First-principles data

Q: What does r2SCAN give for Ni4SeS3 in P-6m2?
A: The shear modulus is 48 GPa and the Young's modulus is 124 GPa.

Q: What does r2SCAN give for orthorhombic Ca2AgAuAs2 in Pmmn?
A: The shear modulus is 32 GPa and the Young's modulus is 83 GPa.

Q: What does r2SCAN give for orthorhombic Cd2Au2S3 in F222?
A: The shear modulus is 11 GPa and the Young's modulus is 30 GPa.

Task: estimate the r²SCAN+rVV10 result for aluminium antimonide.
Answer: shear modulus 32 GPa and Young's modulus 82 GPa
Experimentally, it has a shear modulus of 33 GPa (polycrystal, 298 K) and a Young's modulus of 79.4 GPa (zincblende, isotropic polycrystal average).

Task: estimate the r²SCAN+rVV10 result for hexagonal In3As5F12 in P6_3mc.
Answer: shear modulus 19 GPa and Young's modulus 49 GPa

Task: estimate the r2SCAN result for D019 Co3Pt.
Answer: shear modulus 97 GPa and Young's modulus 255 GPa

Task: estimate the r²SCAN+rVV10 result for monoclinic antimony arsenide in C2/m.
Answer: shear modulus 17 GPa and Young's modulus 42 GPa

Q: What does r2SCAN give for TiO2-OI in Pbca?
A: The shear modulus is 111 GPa and the Young's modulus is 287 GPa.
When TiO2 (phase not stated) is measured, the shear modulus is 110 GPa (typical, dense ceramic). When TiO2 (tetragonal) is measured, the Young's modulus is 283 GPa.

Q: What does r2SCAN give for rhombohedral Zn3RuSe8 in R-3?
A: The shear modulus is 46 GPa and the Young's modulus is 117 GPa.

Q: What does r²SCAN+U give for monoclinic Cs4AgCu4ZnHf2F24 in C2/m?
A: The shear modulus is 17 GPa and the Young's modulus is 44 GPa.

Task: estimate the r²SCAN+rVV10 result for orthorhombic Sc5Si2Bi2 in Cmce.
Answer: shear modulus 45.7 GPa and Young's modulus 114 GPa

Q: What does r2SCAN give for BaSrPb2Sn2 in P2/m?
A: The shear modulus is 19 GPa and the Young's modulus is 48 GPa.

Q: What does r2SCAN give for rhombohedral Y2Mn3Ge in R-3m?
A: The shear modulus is 49 GPa and the Young's modulus is 118 GPa.

Q: What does r2SCAN give for tetragonal FeCo4 in I4/m?
A: The shear modulus is 109 GPa and the Young's modulus is 278 GPa.

Q: What does r2SCAN give for orthorhombic W3CrPt8 in Pmmm?
A: The shear modulus is 135 GPa and the Young's modulus is 349 GPa.

Q: What does r2SCAN give for monoclinic MoCr2Al8 in C2/m?
A: The shear modulus is 61.6 GPa and the Young's modulus is 156 GPa.

Q: What does r²SCAN+rVV10 give for trigonal Sr2AuCdSnBi in P3m1?
A: The shear modulus is 29 GPa and the Young's modulus is 71 GPa.

Task: estimate the r2SCAN result for Mn2Co4AlSi in R-3m.
Answer: shear modulus 128 GPa and Young's modulus 321 GPa

Q: What does r2SCAN give for Ca3PN in Pm-3m?
A: The shear modulus is 58 GPa and the Young's modulus is 136 GPa.

Q: What does r2SCAN give for tetragonal Ta2WNi9 in I4/mmm?
A: The shear modulus is 107 GPa and the Young's modulus is 282 GPa.

Task: estimate the r²SCAN+rVV10 result for orthorhombic Rb2PdCr2Se4 in Fmmm.
Answer: shear modulus 12 GPa and Young's modulus 30 GPa

Q: What does r²SCAN+U+rVV10 give for tetragonal CsMo2Br7 in I4_1/amd?
A: The shear modulus is 11 GPa and the Young's modulus is 28 GPa.

Task: estimate the PBEsol result for orthorhombic V2Pd7Te2 in Amm2.
Answer: shear modulus 40 GPa and Young's modulus 110 GPa

Q: What does r²SCAN+rVV10 give for rhombohedral NaVSe2 in R-3m?
A: The shear modulus is 31 GPa and the Young's modulus is 78 GPa.

Q: What does r²SCAN+U give for monoclinic tungsten(IV) oxide in P2_1/c?
A: The shear modulus is 105 GPa and the Young's modulus is 275 GPa.

Q: What does r2SCAN give for orthorhombic VPdAu in Imm2?
A: The shear modulus is 59 GPa and the Young's modulus is 157 GPa.

Task: estimate the r2SCAN result for anti-Ruddlesden–Popper Ca4As2O in I4/mmm.
Answer: shear modulus 46 GPa and Young's modulus 111 GPa

Q: What does r²SCAN+U give for Cu3SnO5 in Pna21?
A: The shear modulus is 53 GPa and the Young's modulus is 142 GPa.

Task: estimate the r2SCAN result for orthorhombic tricobalt carbide in Pnma.
Answer: shear modulus 70 GPa and Young's modulus 193 GPa

Q: What does r2SCAN give for monoclinic Co2Pd7Te6 in C2?
A: The shear modulus is 30 GPa and the Young's modulus is 81 GPa.

Task: estimate the r2SCAN result for rhombohedral Ni2Cu3 in R-3m.
Answer: shear modulus 71 GPa and Young's modulus 187 GPa

Task: estimate the r²SCAN+rVV10 result for monoclinic YCuTeS in P2_1/c.
Answer: shear modulus 33 GPa and Young's modulus 86 GPa